Computed values

A surface Zn atom (bonded to 5 O, and to Cl of the adsorbate; 1.0 Å below the adsorbate-free surface's top heavy atom) beside intact adsorbed BCl3 on hydroxylated (0001) surface of wurtzite ZnO with 5.6 bridging OH groups per nm² (surface concentration Γ = 0.92 nm⁻²) was studied in r2SCAN ΔSCF on r2SCAN+rVV10 geometries (remark: its lab check passed, but had no case like this; the slab has an unscreened polarization field; the slab's own field lowers the top's lines by roughly 0.2 eV against the substrate's; its calibration, in a metal, may not carry over; at best metastable, as a reacted form is lower; a bond of the surface opens), where its Zn 2p3/2 core ionization energy (relative to the vacuum level of the surface with no adsorbate, calibrated using one experimental peak) equals 1024.07 eV.